compound  case  theory  remark  result
the reaction CH2CHCHCH* + O* → CHCHCHCH* + OH* on Ru(0001)  -  r²SCAN+rVV10//rev-vdW-DF2  not checked against measurements  ΔE_rxn (species adsorbed separately) 0.29 eV
Mo(110) (clean surface)  reaction AlMe3 → C3H8Al* + H* (by C-H scission; AlMe3 = trimethylaluminium), surface cell area 1.12 nm²  r²SCAN+rVV10  not checked against measurements  reaction energy from the separated reactants to the adsorbed products, with the surface annealed -3.11 eV
NH_ads → H_ads + N_ads on the (110) surface of tungsten  -  r²SCAN+rVV10//rev-vdW-DF2  not checked against measurements  ΔE_rxn (species adsorbed separately) -0.34 eV
amorphous SiO2 with 4.1 OH per nm²  reaction O-H* + Ru(EtCp)(dmpd) → O-Ru(EtCp)* + Hdmpd (Ru(EtCp)(dmpd) = (2,4-dimethylpentadienyl)(ethylcyclopentadienyl)ruthenium) at a full inhibitor layer of bis(dimethylamino)dimethylsilane (bound by SiMe2(NMe2)2 + H* → SiC4H12N* + C2H7N; 2.1 per nm²), less one molecule per cell,, 1.45 nm² cell  rev-vdW-DF2//r²SCAN+rVV10  not checked against measurements; one patch of a glass that a learned potential made; the reference layer relaxed to a lower form; the slab has a lower form  adsorbed-product state energy with respect to the isolated reactants 0.22 eV; reaction energy between isolated reactants and isolated products 1.28 eV